First-principles data

r2SCAN run on Cd2SSe [P3m1], neutral S interstitial, 36-atom cell finished: maximum atomic displacement in the host lattice = 1.121 Å
r2SCAN run on CuPt-ordered InP0.5As0.5, (11-20)-oriented surface, 10.6 Å film (remark: doubtful: it includes the strain energy of another functional's geometry) finished: surface energy σ = 0.6 J m⁻²
LAK run on Nb2Mo2Se5S [Pm] finished: N(E) within ~0.4 eV of EF = 0.355 states/eV per atom
HSE06@PBE run on Ge4SSe2Te, two-dimensional crystal finished: ionization potential (IP) = 4.6 eV
PET-OMat-S (machine-learned potential) run on orthorhombic TiCoSi [Pnma], (001)-oriented surface, 3.4 Å film finished: surface energy σ = 2.3 J m⁻²
PBEsol run on rhombohedral PdAu [R-3m], (11-20)-oriented surface, 5.6 Å film finished: surface energy σ = 1.7 J m⁻²
r2SCAN run on monoclinic LiBiTi2O6 [Pm], neutral V_{O} (next to 2 Li and 2 Ti), 30-atom cell finished: calculated maximum gap around the Fermi energy = 2.836 eV, calculated occupied-unoccupied gap = 0.273 eV
PET-MAD-S 1.6 (machine-learned potential) run on cubic YTh3N4 [Pm-3m] finished: polycrystalline shear wave velocity = 2.785 km s⁻¹, elastic Debye temperature θD = 363.6 K
rVV10 run on 1T-TiSSe finished: calculated electronic band gap = 0.0 eV
LDA run on monoclinic MgCdZn6O8 [Cm] (remark: doubtful: it includes the strain energy of another functional's geometry) finished: ΔH_mix relative to MgZn3O4 (Pm) and CdZn3O4 (Pm) = 2.684 meV atom⁻¹
PET-OMat-S (machine-learned potential) run on monoclinic W2MoGeSi5 [Cm] finished: formation enthalpy = -0.3 eV per atom
PBEsol run on rhombohedral ZnSnAs2 [R3m], neutral Zn_{As} (next to 1 Sn and 3 Zn), 28-atom cell finished: N(E) within ~0.4 eV of EF = 0.211 states/eV per atom
LDA run on LiZnSb [P63mc], (11-20) surface, 4.3 Å film finished: surface energy σ = 0.7 J m⁻²
HSE06@PBE run on monoclinic W3S5Se [Cm], Mo_{W} (next to 5 S and 1 Se), 1 in 9 finished: calculated maximum gap around the Fermi energy = 1.327 eV, calculated occupied-unoccupied gap = 1.327 eV
PBE run on tetragonal perovskite KNbO3, N_{O} (6-fold site), 1 in 24 finished: ΔE_sub = 5.3 eV
rSCAN run on trigonal LiAg2 [P-3m1], (0001)-oriented surface, 20.5 Å film finished: work function φ = 4.0 eV
r2SCAN run on hexagonal ordered Ta0.5Nb0.5C [P-6m2], (11-20)-oriented surface, 6.0 Å film finished: work function φ = 3.8 eV
PBEsol run on cubic BAs, (110)-oriented surface, 11.8 Å film finished: surface energy σ = 1.7 J m⁻²
PBE run on GaAlN2 [P3m1], (11-20) surface, 4.8 Å film finished: average nearest-neighbor distance = 1.852 Å, film thickness (nucleus to nucleus) = 3.275 Å, shortest interatomic distance = 1.807 Å
r2SCAN run on GeSi5C5Sn [R3], B substituting for Si (site 2 of 3), 1 in 10 finished: unit-cell parameter a = 5.645 Å, c lattice constant = 16.02 Å, ⟨d⟩ from the doped site to its 3 NNs = 1.697 Å, relative variation of the volume per atom = -2.934 %
optB88-vdW run on rock-salt TaC, (110)-oriented surface, 9.5 Å film finished: N(E) within ~0.2 eV of EF = 0.377 states/eV per atom
PBE run on AgReO4 [I41/a] finished: formation enthalpy = -1.2 eV per atom [lab value: formation enthalpy = -736.38 kJ/mol]
PBE run on Ba2AgAuBi2 [P-6m2], (11-20) surface, 5.0 Å film finished: electron affinity (EA) = 2.9 eV
PBE run on clinopyroxene MgGeO3, (001)-oriented surface, 10.2 Å film (remark: doubtful: it includes the strain energy of another functional's geometry) finished: surface energy σ = 1.0 J m⁻²
MS2 run on trigonal Ru2CoPt4Ge2Si2 [P3m1] finished: N(E) within ~0.4 eV of EF = 0.539 states/eV per atom
r2SCAN run on rhombohedral CrF3 [R-3c], Ni_{Cr}, 1 in 8 finished: total spin magnetic moment of the cell = 22 Bohr magnetons, maximum spin magnetic moment on a single atom = 2.849 Bohr magnetons
PBEsol run on hexagonal TaMoC2 [P-6m2], (11-20)-oriented surface, 4.4 Å film (remark: doubtful) finished: N(E) within ~0.2 eV of EF = 0.698 states/eV per atom
PBE run on trigonal GeSi2C2Sn [P3m1], neutral V_{Sn}, 24-atom cell, from the pure elements finished: energy of formation = 3.6 eV
optB88-vdW run on trigonal AuZnGa [P31m], Cu_{Au} (next to 6 Ga and 3 Zn), 1 in 9 finished: N(E) within ~0.4 eV of EF = 0.284 states/eV per atom
SevenNet-l3i5 (machine-learned potential) run on tetragonal ScTaO4 [I-4m2] finished: V/N = 14 Å³/atom
PBE run on hexagonal HfMoN2 [P-6m2] (remark: doubtful: it includes the strain energy of another functional's geometry) finished: formation enthalpy = -0.9 eV per atom
PBE+D3(BJ) run on cubic ordered GaSb0.25As0.75 [P-43m], S_{As}, 8.33% S finished: calculated occupied-unoccupied gap = 0.000 eV